{"formula": "monoclinic ZrO2", "sg": "P21/c", "case": "Ca on Zr's site next to a vacancy of O, charge -1, spin 1/2, on the O site with 3 Zr at a mean 2.09 Å, about C1 symmetry, nucleus: Zr with 7 O at 2.06 to 2.27 Å, 3.4 Å from the atom with the most spin", "xc": "HSE06 hybrid DFT", "remark": "hardly checked against measurements for such a metal; much of the isotropic part may be the PAW potential's error; the isotropic part is numerically unsure by about 3 MHz; the orbital term is left out, and may be large; the isotropic part lacks core polarization", "zirconium-91 principal hyperfine coupling (smallest in magnitude) [MHz]": -8.46, "⁹¹Zr principal hyperfine coupling constant of intermediate magnitude [MHz]": -9.36, "A(⁹¹Zr) principal value (largest in magnitude) [MHz]": -10.3}
{"formula": "HfZrO4", "sg": "Pc", "case": "pair made of a W atom occupying a Hf lattice site and an Al atom occupying a Hf lattice site, polar orthorhombic phase, Hf and Zr in alternate (001) planes, charge -1, spin 1, about C1 symmetry, nucleus: Zr with 7 O at 2.02 to 2.34 Å, 3.41 Å from the atom with the most spin", "xc": "HSE06 hybrid DFT", "remark": "hardly checked against measurements for such a metal; the isotropic part is numerically unsure by about 3 MHz; the isotropic part lacks core polarization", "zirconium-91 principal hyperfine coupling (smallest in magnitude) [MHz]": -4.81, "⁹¹Zr principal hyperfine coupling constant of intermediate magnitude [MHz]": -5.38, "A(⁹¹Zr) principal value (largest in magnitude) [MHz]": -5.69}
{"formula": "ZrSiO4", "sg": "I41/amd", "case": "La on Zr's site, charge 0, spin 1/2, about C1 symmetry, nucleus: Zr with 8 O at 2.05 to 2.31 Å, 2.11 Å from the atom with the most spin", "xc": "HSE06 hybrid DFT", "remark": "the defect's images may have set the spin's place; the isotropic part is numerically unsure by about 3 MHz; the isotropic part lacks core polarization", "zirconium-91 principal hyperfine coupling (smallest in magnitude) [MHz]": 10.5, "⁹¹Zr principal hyperfine coupling constant of intermediate magnitude [MHz]": 11.2, "A(⁹¹Zr) principal value (largest in magnitude) [MHz]": 12.3}